diffusion of self-interstitial Ru in the plane of the Σ3 (112)/[1-10] symmetric tilt GB in RuAl (CsCl prototype)
functional: RPBE
remark: not checked against measurements; the defect's lowest form includes an antisite, and might come apart
E_segr vs the same defect in bulk RuAl (<0 = bound): -0.98 eV